Computed values

With DFT-LDA, we obtain for Ag$_2$Cu$_3$Cl$_4$Br(11$\bar{2}$0) (space group R3m) (5.9-Å-thick slab) a calculated smallest direct gap of 1.375 eV.